Calculated properties

BeSr$_2$P$_2$ in Cmc2$_1$ by hybrid DFT (HSE06) -> calculated minimum direct band gap 1.31 eV, calculated density 3.32 g/cm^3
Ag$_2$O$_3$ (silver(III) oxide) in Fdd2 by DFT (r2SCAN) -> bulk modulus B 95 GPa
rock salt lithium chloride in Fm$\bar{3}$m by DFT (r2SCAN) -> bulk modulus B 35 GPa; vs observed: bulk modulus = 29.8 GPa (rocksalt, 298 K, isothermal, from compiled compressibilities)
KRbTe in P6$_3$/mmc by hybrid DFT (HSE06) -> calculated minimum direct band gap 2.43 eV
CrScP in Pnma, spin-restricted by DFT (r2SCAN) -> V/N 14.5 Å^3/atom
FePdF5 in P-1, start: r²SCAN by spin-polarised G0W0 from r2SCAN -> energy separation from the CBM up to the lowest empty d state in one-shot GW on r2SCAN 0.00 eV
MoZnN$_2$ in P6$_3$/mmc by DFT (r2SCAN) -> calculated E$_g$ 0.48 eV
MnCrO3 in Pbcn by DFT (r2SCAN) -> calculated density 5.18 g/cm^3, cohesive energy of the solid 5.23 eV/atom